DFT results

Al4Sc5La [P4/mmm] | DFT (r2SCAN) | electrons per atom (filled shells, La 5d): 2.6 | band centre from the Fermi level (filled shells, La 5d): -1.08 eV | electrons per atom (filled shells, La 4f): 0.1 | band centre from the Fermi level (filled shells, La 4f): -0.58 eV | electrons per atom (filled shells, Sc 3d): 1.9 | band centre from the Fermi level (filled shells, Sc 3d): -1.65 eV
In5Ir3Ca2 [Cmc21] | DFT (r2SCAN) | electrons per atom (filled shells, Ir 5d): 8.3 | band centre from the Fermi level (filled shells, Ir 5d): -2.14 eV | electrons per atom (filled shells, In 5s): 1.2 | band centre from the Fermi level (filled shells, In 5s): -5.79 eV | electrons per atom (filled shells, In 5p): 2.1 | band centre from the Fermi level (filled shells, In 5p): -3.16 eV
TiNbSnN [P-6m2] | DFT (r2SCAN) | electrons per atom (filled shells, Ti 3d): 2.8 | band centre from the Fermi level (filled shells, Ti 3d): -2.83 eV | electrons per atom (filled shells, Nb 4d): 4.1 | band centre from the Fermi level (filled shells, Nb 4d): -3.02 eV | electrons per atom (filled shells, Sn 5s): 1.4 | band centre from the Fermi level (filled shells, Sn 5s): -8.02 eV
PtRbP [P-6m2] | r2SCAN+rVV10 | electrons per atom (filled shells, Rb 4p): 6.0 | band centre from the Fermi level (filled shells, Rb 4p): -11.96 eV | electrons per atom (filled shells, Pt 5d): 9.0 | band centre from the Fermi level (filled shells, Pt 5d): -3.66 eV | electrons per atom (filled shells, P 3p): 3.8 | band centre from the Fermi level (filled shells, P 3p): -3.67 eV
PdC6N2H18Cl2 [C2/m] | r2SCAN+rVV10 | electrons per atom (filled shells, N 2p): 4.0 | band centre from the valence band top (filled shells, N 2p): -5.97 eV | electrons per atom (filled shells, H 1s): 0.7 | band centre from the valence band top (filled shells, H 1s): -5.43 eV | electrons per atom (filled shells, Pd 4d): 8.8 | band centre from the valence band top (filled shells, Pd 4d): -1.29 eV
K2[B(OH)3](C2O4) [Pnma] | r2SCAN+rVV10 | electrons per atom (filled shells, C 2p): 1.9 | band centre from the valence band top (filled shells, C 2p): -6.00 eV | electrons per atom (filled shells, O 2p): 4.9 | band centre from the valence band top (filled shells, O 2p): -3.31 eV
C19H12CoN4O4 [Cc] | r2SCAN+rVV10 | electrons per atom (filled shells, N 2p): 3.3 | band centre from the valence band top (filled shells, N 2p): -5.58 eV | electrons per atom (filled shells, H 1s): 0.6 | band centre from the valence band top (filled shells, H 1s): -6.88 eV
In2Au2Ni3 [R-3m] | DFT (r2SCAN) | electrons per atom (filled shells, Ni 3d): 9.0 | band centre from the Fermi level (filled shells, Ni 3d): -1.46 eV | electrons per atom (filled shells, Au 5d): 9.7 | band centre from the Fermi level (filled shells, Au 5d): -4.68 eV | electrons per atom (filled shells, In 5s): 1.3 | band centre from the Fermi level (filled shells, In 5s): -6.36 eV
Ni2ErGe2 [I4/mmm] | DFT (r2SCAN) | electrons per atom (filled shells, Er 5d): 2.2 | band centre from the Fermi level (filled shells, Er 5d): -2.94 eV | electrons per atom (filled shells, Ni 3d): 8.9 | band centre from the Fermi level (filled shells, Ni 3d): -2.13 eV | electrons per atom (filled shells, Ge 4s): 1.4 | band centre from the Fermi level (filled shells, Ge 4s): -9.50 eV
La9Ru4In5 [I4/mmm] | DFT (r2SCAN) | electrons per atom (filled shells, In 5s): 1.2 | band centre from the Fermi level (filled shells, In 5s): -5.57 eV | electrons per atom (filled shells, In 5p): 2.0 | band centre from the Fermi level (filled shells, In 5p): -1.60 eV
Ba2VO3(PO4) [Cm] | DFT (r2SCAN) | electrons per atom (filled shells, O 2p): 5.0 | band centre from the valence band top (filled shells, O 2p): -2.16 eV
IrLa2Ge3 [Fmmm] | DFT (r2SCAN) | electrons per atom (filled shells, Ge 4s): 1.3 | band centre from the Fermi level (filled shells, Ge 4s): -8.95 eV | electrons per atom (filled shells, Ge 4p): 2.8 | band centre from the Fermi level (filled shells, Ge 4p): -3.05 eV
NaCaCeCl6 [P-31c] | r2SCAN+U | electrons per atom (filled shells, Ce 5d): 1.5 | electrons per atom (filled shells, Ce 4f): 1.2 | band centre from the valence band top (filled shells, Ce 4f): -0.22 eV | electrons per atom (filled shells, Cl 3p): 5.6 | band centre from the valence band top (filled shells, Cl 3p): -2.99 eV
FeMn5Ta6 [Immm] | DFT (r2SCAN) | electrons per atom (filled shells, Ta 5d): 4.0 | band centre from the Fermi level (filled shells, Ta 5d): -2.93 eV | electrons per atom (filled shells, Mn 3d): 6.0 | band centre from the Fermi level (filled shells, Mn 3d): -2.00 eV | electrons per atom (filled shells, Fe 3d): 6.9 | band centre from the Fermi level (filled shells, Fe 3d): -2.26 eV
BiI3 [P-31m] | r2SCAN+rVV10 | electrons per atom (filled shells, Bi 6s): 2.0 | band centre from the valence band top (filled shells, Bi 6s): -10.00 eV | electrons per atom (filled shells, Bi 6p): 2.3 | electrons per atom (filled shells, I 5p): 5.2 | band centre from the valence band top (filled shells, I 5p): -1.28 eV
PtNi3Co3 [P63/m] | DFT (r2SCAN) | electrons per atom (filled shells, Co 3d): 7.7 | band centre from the Fermi level (filled shells, Co 3d): -2.92 eV | electrons per atom (filled shells, Ni 3d): 8.8 | band centre from the Fermi level (filled shells, Ni 3d): -2.34 eV | electrons per atom (filled shells, Pt 5d): 9.0 | band centre from the Fermi level (filled shells, Pt 5d): -4.44 eV
Bi2ZnFeO6 [R3] | r2SCAN+U | electrons per atom (filled shells, Fe 3d): 5.7 | band centre from the valence band top (filled shells, Fe 3d): -5.81 eV | electrons per atom (filled shells, O 2p): 5.1 | band centre from the valence band top (filled shells, O 2p): -2.99 eV
BaAuSbTe3 [P21/m] | r2SCAN+rVV10 | electrons per atom (filled shells, Ba 5p): 6.0 | band centre from the valence band top (filled shells, Ba 5p): -13.82 eV | electrons per atom (filled shells, Au 5d): 9.8 | band centre from the valence band top (filled shells, Au 5d): -4.06 eV | electrons per atom (filled shells, Sb 5s): 2.0 | band centre from the valence band top (filled shells, Sb 5s): -9.01 eV
AgInSnBr6 [P42nm] | r2SCAN+rVV10 | electrons per atom (filled shells, Ag 4d): 9.9 | band centre from the valence band top (filled shells, Ag 4d): -2.44 eV | electrons per atom (filled shells, In 5s): 0.9 | band centre from the valence band top (filled shells, In 5s): -6.59 eV | electrons per atom (filled shells, In 5p): 1.5 | electrons per atom (filled shells, Sn 5s): 1.9
Y4AgAl [P4/mmm] | DFT (r2SCAN) | electrons per atom (filled shells, Y 4d): 2.1 | band centre from the Fermi level (filled shells, Y 4d): -1.32 eV | electrons per atom (filled shells, Ag 4d): 9.7 | band centre from the Fermi level (filled shells, Ag 4d): -5.19 eV | electrons per atom (filled shells, Al 3p): 2.3 | band centre from the Fermi level (filled shells, Al 3p): -1.84 eV
SrAu2S4O16 [C2/c] | DFT (r2SCAN) | electrons per atom (filled shells, Au 5d): 8.9 | band centre from the valence band top (filled shells, Au 5d): -3.45 eV | electrons per atom (filled shells, S 3p): 1.2 | band centre from the valence band top (filled shells, S 3p): -6.27 eV | electrons per atom (filled shells, O 2p): 4.8 | band centre from the valence band top (filled shells, O 2p): -3.18 eV
C22H36CuN6O12 [P-1] | r2SCAN+rVV10 | electrons per atom (filled shells, C 2p): 2.6 | band centre from the valence band top (filled shells, C 2p): -5.23 eV | electrons per atom (filled shells, O 2p): 4.8 | band centre from the valence band top (filled shells, O 2p): -3.78 eV
NiV5P6O24 [P1] | r2SCAN+U | electrons per atom (filled shells, Ni 3d): 8.2 | band centre from the valence band top (filled shells, Ni 3d): -3.34 eV | electrons per atom (filled shells, V 3d): 3.0 | band centre from the valence band top (filled shells, V 3d): -3.07 eV | electrons per atom (filled shells, P 3p): 1.0 | band centre from the valence band top (filled shells, P 3p): -7.02 eV
GaTi4PN2 [P-6m2] | DFT (r2SCAN) | electrons per atom (filled shells, Ti 3d): 2.7 | band centre from the Fermi level (filled shells, Ti 3d): -2.88 eV | electrons per atom (filled shells, Ga 4s): 1.2 | band centre from the Fermi level (filled shells, Ga 4s): -6.36 eV | electrons per atom (filled shells, Ga 4p): 2.3 | band centre from the Fermi level (filled shells, Ga 4p): -2.88 eV